Calculated properties

Crystal & System & Theory & Remark & Result \\
\hline
thermal ALD of NiAl on Al-terminated NiAl(100) from Ni(iPr-dad)2, then Al(N(CH3)2)3, then H2 & doses: 10 Pa for 2 s then 100 Pa for 10 s then 100 Pa for 10 s, with 5 s purges, iPr-dad: 1,4-diisopropyl-1,4-diazabutadiene & a mean-field microkinetic model on optB88-vdW//rev-vdW-DF2 (worse than guessing on published processes) & this model missed its lab check; the model has no sink for the precursor's carbon, so any that stays limits growth; no growth of NiAl, with solid AlN favoured; that may be false, as this functional puts deposition too far uphill; not yet steady & net Al deposition per ALD cycle at 300 °C -0.038 atoms/nm²; net Ni deposition per ALD cycle at 300 °C 0.00 atoms/nm²; net Al deposition per ALD cycle at 400 °C 0.058 atoms/nm²; net Ni deposition per ALD cycle at 400 °C 0.00 atoms/nm² \\
thermal ALD of ZrAl3 on Al-terminated D023-ZrAl3(110) from Zr(N(CH3)2)3Cp, then Al(C2H5)3 & doses: 10 Pa for 2 s then 100 Pa for 10 s, with 5 s purges & a mean-field microkinetic model on rev-vdW-DF2 (worse than guessing on published processes) & this model missed its lab check; the model has no sink for the precursor's carbon, so any that stays limits growth; the cycles deposit an excess of the co-reactant's metal, with solid C favoured; the co-reactant alone keeps depositing its own metal & net Al deposition per ALD cycle at 400 °C 21 atoms/nm²; net Zr deposition per ALD cycle at 400 °C 0.00 atoms/nm² \\
thermal ALD of CuAl2 on Al/Cu-terminated θ-CuAl2(101) from [Cu(Me-amd)]2, then AlI3, then H2 & doses: 10 Pa for 2 s then 100 Pa for 10 s then 100 Pa for 10 s, with 5 s purges, Me-amd: N,N'-dimethylacetamidinate & a mean-field microkinetic model on optB88-vdW//rev-vdW-DF2 (worse than guessing on published processes) & this model missed its lab check; growth from the precursor alone may be false; the precursor already loosens a ligand as it lands; the model has no sink for the precursor's carbon, so any that stays limits growth; saturation is unsure, as dense layers rebuild the surface; no growth of CuAl2, with solid C favoured; that may be false, as this functional puts deposition too far uphill; a gap in growth may be false, as a full layer can jam in the model & net Al deposition per ALD cycle at 200 °C 0.00 atoms/nm²; net Cu deposition per ALD cycle at 200 °C 0.00 atoms/nm²; net Al deposition per ALD cycle at 300 °C 0.00 atoms/nm²; net Cu deposition per ALD cycle at 300 °C 0.0051 atoms/nm² \\
thermal ALD of RhAl on Al/Rh-terminated RhAl(110) from Rh(C2H4)2Cp, then Al(CH3)2Cl, then H2 & doses: 10 Pa for 2 s then 100 Pa for 10 s then 100 Pa for 10 s, with 5 s purges & a mean-field microkinetic model on optB88-vdW//rev-vdW-DF2 (worse than guessing on published processes) & this model missed its lab check; the model has no sink for the precursor's carbon, so any that stays limits growth; self-limited growth; not yet steady & net Al deposition per ALD cycle at 100 °C 0.21 atoms/nm²; net Rh deposition per ALD cycle at 100 °C 0.21 atoms/nm² \\
thermal ALD of CoAl on Al/Co-terminated CoAl(110) from Co2(CO)8, then AlCl3, then H2 & doses: 10 Pa for 2 s then 100 Pa for 10 s then 100 Pa for 10 s, with 5 s purges & a mean-field microkinetic model on optB88-vdW//rev-vdW-DF2 (worse than guessing on published processes) & this model missed its lab check; growth from the precursor alone may be false; the model has no sink for the precursor's carbon, so any that stays limits growth; unlimited, CVD-like growth from an endless supply of gas, off the film's composition, with solid C favoured & net Al deposition per ALD cycle at 200 °C 0.011 atoms/nm²; net Al deposition per ALD cycle at 300 °C 0.016 atoms/nm² \\
IrAl growth by thermal ALD (IrCl(CO)3 → Al(CH3CH(CH2)CH3)3) on IrAl(110) with Al/Ir termination & doses: 10 Pa for 2 s then 100 Pa for 10 s, with 5 s purges & a mean-field microkinetic model on r2SCAN+rVV10//rev-vdW-DF2 (worse than guessing on published processes) & this model missed its lab check; growth from the precursor alone may be false; the model has no sink for the precursor's carbon, so any that stays limits growth; saturation is unsure, as dense layers rebuild the surface; self-limited growth, off the film's composition, with solid C favoured & net Al deposition per ALD cycle at 200 °C 0.00 atoms/nm²; net Ir deposition per ALD cycle at 200 °C 7.1 atoms/nm² \\